Calculated properties

Task: estimate the EAM (force field) result for Fe$_{6}$Pd$_{5}$Ni (space group Immm, #71) (remark: without LO-TO splitting).
Answer: top optical phonon 247 cm-1

Q: What does GFN1-xTB (tight binding) give for Ga$_{3}$Al$_{2}$P$_{4}$Sb (space group Imm2, #44) (remark: without LO-TO splitting)?
A: The top optical phonon is 404 cm-1.

Q: What does DFT (PBEsol) give for CdPtSn (space group F$\bar{4}$3m, #216) (remark: without LO-TO splitting)?
A: The top optical phonon is 143 cm-1.

Q: What does SevenNet-0 (machine-learned potential) give for BaAl$_{2}$ZrO$_{6}$ (space group P4/mmm, #123) (remark: without LO-TO splitting)?
A: The top optical phonon is 883 cm-1.

Task: estimate the vdW-DF-cx result for mercurous fluoride (space group I4/mmm, #139) (P = 0.5 GPa) (remark: without LO-TO splitting).
Answer: top optical phonon 316 cm-1

Task: estimate the DFT (PBEsol) result for Pb$_{3}$C (space group Cmme, #67) (remark: without LO-TO splitting).
Answer: top optical phonon 539 cm-1

Task: estimate the HSE06 hybrid DFT result for MgPdPtGe$_{2}$ (space group I$\bar{4}$m2, #119) (remark: without LO-TO splitting).
Answer: top optical phonon 296 cm-1

Q: What does MACE-MPA-0 (machine-learned potential) give for CuRh$_{2}$Te$_{4}$ (space group Fd$\bar{3}$m, #227) (remark: without LO-TO splitting)?
A: The top optical phonon is 206 cm-1.

Task: estimate the DFT (PBEsol) result for cesium hexachlorotantalate (space group C2/m, #12) (remark: without LO-TO splitting).
Answer: top optical phonon 372 cm-1

Task: estimate the r2SCAN+D3(BJ) result for methane (space group I$\bar{4}$3m, #217) (remark: without LO-TO splitting).
Answer: top optical phonon 3151 cm-1

Q: What does DFT (PBEsol) give for LiAgSO$_{4}$ (space group I$\bar{4}$, #82) (remark: without LO-TO splitting)?
A: The top optical phonon is 1042 cm-1.

Task: estimate the DFT (PBEsol) result for Pt$_{8}$Cu (space group I4/mmm, #139) (remark: without LO-TO splitting).
Answer: top optical phonon 191 cm-1

Q: What does HSE06 hybrid DFT give for Al$_{2}$B$_{2}$P$_{3}$As (space group P3m1, #156) (remark: without LO-TO splitting)?
A: The top optical phonon is 749 cm-1.

Q: What does r2SCAN meta-GGA give for hcp nickel (-1% equibiaxial strain in (10$\bar{1}$0)) (remark: without LO-TO splitting)?
A: The top optical phonon is 302 cm-1.

Task: estimate the DFT (PBEsol) result for Cs$_{2}$Na$_{2}$HfTe$_{4}$ (space group C222, #21) (remark: without LO-TO splitting).
Answer: top optical phonon 219 cm-1

Q: What does DFT (PBEsol) give for RbKNaSb (space group P$\bar{3}$m1, #164) (remark: without LO-TO splitting)?
A: The top optical phonon is 148 cm-1.